* pre-reaction complex of the gas-phase ligand exchange Ta(CH3)3Cl2 + Zn(C2H5)2 → Ta(C2H5)(CH3)3Cl + Zn(C2H5)Cl, singlet: ωB97X-D3(BJ) distance between the Zn and Cl atoms that become bonded in the reaction 4.28 angstrom, bond order (Mayer) of the Zn–Cl bond formed on going from reactants to products 0.00